With DFT-LDA, we obtain for a neutral vacancy on the Si sublattice (V$_\text{Si}$) in ordered Ge$_{0.75}$Si$_{0.25}$ in No. 156 (calculated in a cell of 36 atoms) a computed energy gap between occupied and unoccupied states of 0.000 eV.
With DFT-LDA, we obtain for a P atom occupying a Se lattice site (P$_\text{Se}$) in HfSe$_{2}$ in No. 164 (doped with 12.5% phosphorus and biaxially strained by -3% in the (0001) plane) a computed energy gap between occupied and unoccupied states of 0.000 eV.
With r2SCAN meta-GGA, we obtain for a neutral vacancy on the Hg sublattice (V$_\text{Hg}$) in HgSnCO in No. 160 (calculated in a cell of 64 atoms) (remark: doubtful: the moment doesn't fit the electron count, so bands are partly filled on this k-mesh) a computed energy gap between occupied and unoccupied states of 0.000 eV.
Calculations on a Pb atom occupying a Ga lattice site (Pb$_\text{Ga}$) (site 1 of 2) in In$_{2}$GaAs$_{3}$ in No. 156 (1/6 substitution) with PW91 yield a computed energy gap between occupied and unoccupied states of 0.000 eV.
With r2SCAN meta-GGA, we obtain for a Zn atom occupying a Fe lattice site (Zn$_\text{Fe}$) in VFe$_{2}$Al in No. 71 (doped with 25% zinc and biaxially strained by +2% in the (110) plane) a computed energy gap between occupied and unoccupied states of 0.000 eV.
Calculations on a Pb atom occupying an In lattice site (Pb$_\text{In}$) (site 1 of 2) in InGaPSb in No. 6 (1/8 substitution) with MS2 yield a computed energy gap between occupied and unoccupied states of 0.000 eV.
With GGA-PBE, we obtain for a Cd atom occupying an Al lattice site (Cd$_\text{Al}$) (4-fold site) in Al$_{2}$NP in No. 156 (with 5.56% cadmium) (remark: doubtful: the moment doesn't fit the electron count, so bands are partly filled on this k-mesh) a computed energy gap between occupied and unoccupied states of 0.000 eV.
With rVV10, we obtain for P at a substitutional site (P$_\text{C}$) in C in No. 69 (1/48 substitution) (remark: doubtful: the moment doesn't fit the electron count, so bands are partly filled on this k-mesh) a computed energy gap between occupied and unoccupied states of 0.000 eV.
Calculations on Zn substituting for Ga (site 3 of 4) in InGa4Sb5 in Cm (12.5% Zn) with GGA-PBEsol yield a computed energy gap between occupied and unoccupied states of 0.000 eV.
With r2SCAN meta-GGA, we obtain for a neutral Te vacancy (next to 3 In and 3 Sb) in a sheet of InSbTe3 (20-atom cell) a computed energy gap between occupied and unoccupied states of 0.000 eV.
With HSEsol, we obtain for a Cd atom occupying a Li lattice site (Cd$_\text{Li}$) in LiSrTiH$_{6}$ in No. 216 (1/4 substitution) a computed energy gap between occupied and unoccupied states of 0.000 eV, a net μ$_{spin}$ per cell of 5 Bohr magnetons and a maximum site-projected spin moment of 0.656 Bohr magnetons.
Calculations on a Cd atom occupying an Au lattice site (Cd$_\text{Au}$) in Au$_{2}$S in No. 224 (1/16 substitution) with GGA-PBEsol yield a computed energy gap between occupied and unoccupied states of 0.000 eV.
Calculations on a Ge atom occupying a Si lattice site (Ge$_\text{Si}$) in B20 CoSi (1/16 substitution) with rSCAN yield a computed energy gap between occupied and unoccupied states of 0.000 eV.
Calculations on a Cl atom occupying a Se lattice site (Cl$_\text{Se}$) (site 2 of 3) in ordered GaTe$_{0.25}$Se$_{0.75}$ in No. 156 (with 8.33% chlorine) with PBEsol+D3 yield a computed energy gap between occupied and unoccupied states of 0.000 eV.
Calculations on TiPtSi in No. 62 with optB88-vdW yield a computed energy gap between occupied and unoccupied states of 0.000 eV.
Calculations on a Ge atom occupying a Sb lattice site (Ge$_\text{Sb}$) in TlSbPF in No. 160 (1/7 substitution) with GGA-PBE yield a computed energy gap between occupied and unoccupied states of 0.000 eV.